Calculated properties

At the BEEF-vdW on rev-vdW-DF2 geometries level, an ordered monolayer of the phosphonic acid C4H11O3P (R-PO(OH)2 → RPO3* + H2, R = butyl) on (111) face of bare platinum (3.75 molecules per nm², 1 per cell) (remark: not checked against measurements) shows a per-molecule reaction energy ΔEr (from the uncoated surface and gaseous reactant, ΔEr < 0 favorable) of 0.45 eV and a work function of the bare surface of 5.92 eV. According to r2SCAN on HSE06 geometries, a defect pair of Sc at the Ga position and a vacancy on the Ga sublattice (Sc_Ga–V_Ga) in wurtzite GaN (space group P6_3mc) (charge -2, spin 1/2, about C1 symmetry, nucleus: N with 4 Ga at 1.95 to 1.96 Å, 2.97 Å from the atom with the most spin, the lower in isotropic coupling's size of 2 such) (remark: in a test radical the isotropic part was over 25% off the all-electron value) has an isotropic part of the nitrogen-14 hyperfine tensor of 5.24 MHz and an axial part b of the ¹⁴N hyperfine interaction (A∥ = a_iso + 2b) of 2.30 MHz. At the PBEsol on r2SCAN+rVV10 geometries level, a (001)-oriented polar orthorhombic ZrO2 film (space group Pca2_1) between two short-circuited RhAl(110) electrodes (8 cation planes thick, CsCl-type RhAl strained to fit the film, abrupt single-domain model, polarization counted from cubic fluorite, polarized from bottom to top, with one O moved from the film's outermost layer into the electrode at the bottom interface, one per 80 Å², neutral cell) (remark: the same calculation in r2SCAN+rVV10 missed its lab check; the moved atom left the layer that it was put in) shows an E(O moved into electrode) − E(O on its original site) of 1.34 eV. According to PBE0-D3(BJ)//ωB97X-D3(BJ), the protonolysis reaction AlH(CH3)2(g) + H2O2(g) → AlH(CH3)(OOH)(g) + CH4(g) (remark: the same calculation in ωB97M-V missed its lab check on activation energies) has a singlet TS enthalpy relative to isolated reactants (T = 298 K) of -16.2 kJ/mol. At the HISS level, Se on O's site in monoclinic ZrO2 (space group P21/c) (on the O site with 4 Zr neighbours at a mean 2.21 Å, net spin 1 μB at charge +5 and 0 μB at charge +4) (remark: it has rearranged away from the named sites; one charge is never the lowest (negative U); an unsure charge correction; such values missed their lab check) shows a reorganization energy in charge state +5, from the optimized geometry of charge state +4 of 0.94 eV, a S (q = +5, from the q = +4 geometry) of 25, a ħΩ (charge +5, +5/+4 configuration coordinate) of 31 meV, a reorganization energy in charge state +4, from the optimized geometry of charge state +5 of 1.05 eV, a S (q = +4, from the q = +5 geometry) of 26 and a ħΩ (charge +4, +5/+4 configuration coordinate) of 34 meV. At the HSE06-D3(BJ)//r2SCAN+rVV10 level, the reaction O-Zr(NMe2)3* + OH → O-Zr(NMe2)2(NMeCH2)* + H2O (hydrogen abstraction by a radical; following O-H* + Zr(NMe2)4 → O-Zr(NMe2)3* + HNMe2; the grafted Zr is bonded to one O and one OH of the surface) on α-cristobalite SiO2(101) with 4.9 single silanols per nm² (1.63 nm² cell) (remark: not checked against measurements; no saddle was found; the starting surface has a lower form) shows a max(Ej − Ei) over all states i and later states j of the reaction path, including the desorbed state of 0.21 eV. According to r²SCAN, Nb diffusing interstitially in Mo2C (space group Pbcn) (axes a < c < b) has a Bader charge on Nb at the saddle point of 0.85 e, a Nb magnetic moment at the saddle point of 0 μ_B, a transition-state relaxation volume of 18.3 Å³, a closest Nb-Mo contact in the saddle-point configuration of 2.33 Å and a closest Nb-C contact in the saddle-point configuration of 2.65 Å. At the rev-vdW-DF2 level, the surface step AlH3(N(CH3)3)* → N(CH3)3* + AlH3* on Br-precovered Mo(110) (5.3 Br per nm²) (1.12 nm² cell) (remark: this method missed its lab check on clean surfaces' barriers; the layer rearranges into a higher form than its reference, and a lower one may exist; it may split as it lands; only an estimate, as no saddle converged) shows a reaction barrier measured from the adsorbed reactant of 1.75 eV. According to r2SCAN ΔSCF, a Ga atom (neighbours O at 1.83, 1.88 and 1.90 Å; H at 1.56 Å; nearest metal Ga at 3.00 Å; 1.56 Å from the defect) at interstitial H (charge -1; as H on metal; nearest metals Ga at 1.6 Å, Ga at 2.7 Å, Zn at 3.0 Å, Zn at 3.0 Å and Ga at 3.1 Å) in amorphous gallium-zinc oxide (2:1 Ga:Zn) (remark: not checked against measurements; a learned potential made the glass; usually not the lowest form at this charge; without the cell's charged background, about 0.2 eV higher per unit of positive charge) has a Ga 2p XPS binding energy shift vs. the mean over Ga atoms in the defect-free film of -0.47 eV. According to r2SCAN+rVV10, O3 adsorbed on fluorinated bixbyite In2O3(111) with 10.1 F per nm² (coverage 0.56 per nm², intact) (remark: one of several forms of this termination) has a total Bader charge summed over the adsorbate atoms, net of nuclear charge of -0.03 e and a vacuum-level change caused by the adsorbate of -0.23 eV. At the transition-state theory on HSE06-D3(BJ)//r2SCAN+rVV10 level, the etch step (*Si)CH3 + *Si-H → *Si-*Si + CH4(g) (CH4 leaving, with a neighbour's H; once the site has reacted with 2 H2) on hydrogen-terminated 4H-SiC(000-1) with one C-H bond per top-layer C atom (0.98 nm² cell) (remark: r2SCAN+rVV10 missed its lab check on barriers; on the hexagonally stacked one of this polytype's two terraces) shows a log10 of the barrier-crossing rate constant in s⁻¹ at 25 °C of -9.4, a log10 of the barrier-crossing rate constant in s⁻¹ at 250 °C of 0.7 and a log10 of the barrier-crossing rate constant in s⁻¹ at 600 °C of 6.1. At the PBEsol on r2SCAN geometries level, Ni diffusion by exchange with a vacancy in NbB2 (space group P6/mmm) (on Nb's site, paired with a vacancy of Nb) (remark: not checked against measurements; activation energies built on it missed their lab check) shows an activation energy for migration within the (001) plane of 4.96 eV, an upper-bound activation energy for migration in three dimensions of 7.46 eV and an E_saddle,max (solute hops) − E_min (solute–vacancy pair) of 4.96 eV. At the GGA-PBEsol level, the band of the rock of CH3 bonded to Ir (2 modes per cell) at the reacting site after the step SiMe3* → SiMe2* + Me* (earlier: SiMe3(NMe2) dissociates at its bond to NMe2) on clean (111) surface of iridium (1.0 nm² cell) (remark: such values missed their lab check in r2SCAN+rVV10; the product may have lower forms) shows an ω_harm (intensity-weighted mean) of 726 cm⁻¹. At the r²SCAN level, Ti diffusion by exchange with a vacancy in OsAl (space group Pm-3m) (on Al's site, paired with a vacancy of Al) shows a Bader charge on Ti at the saddle point of 1.45 e, a Ti magnetic moment at the saddle point of 0 μ_B, a transition-state relaxation volume of 2.6 Å³ and a closest Ti-Os contact in the saddle-point configuration of 2.41 Å. At the r2SCAN+rVV10 level, a free-standing (211) slab of antipolar orthorhombic (Pbca) HfO2 with 5 cation layers (indexed on a 10.0 × 5.2 × 5.0 Å cell, with 3 HF taken up on each face per 89 Å² cell) (remark: the same calculation in HSE06 missed its lab check; sensitive to the arrangement of H; the k-mesh can miss a band edge) shows an ionisation energy I from bulk Ev (mean of top and bottom faces) of 8.04 eV. According to optB88-vdW//rev-vdW-DF2, MoO2Br2 on the Mo/Si-terminated (110) surface of tetragonal MoSi2 (remark: the same calculation in rev-vdW-DF2 missed its lab check on binding energies) has a ΔG of adsorption at 200 °C and a pressure of 10 Pa, harmonic adsorbate model of -2.51 eV, a ΔG of adsorption at 300 °C and a pressure of 10 Pa, harmonic adsorbate model of -2.21 eV and a ΔG of adsorption at 400 °C and a pressure of 10 Pa, harmonic adsorbate model of -1.92 eV.